crystal, case, method, remark, harmonic band position averaged over modes with intensities as weights [cm-1]
α-cristobalite SiO2(101) with a single-silanol density of 4.9 nm⁻², "band of the O-H stretch of weakly hydrogen-bonded OH bonded to Si (the lower in wavenumber of 2 such; 4 modes per cell) at the reacting site after the step O-MoOCl3* + NH3 → O-MoOCl2(NH2)* + HCl (earlier: MoOCl4 binds at O-H and loses Cl as HCl), cell covering 1.6 square nanometres", rev-vdW-DF2, such values missed their lab check in r2SCAN+rVV10; the product may have lower forms, 3551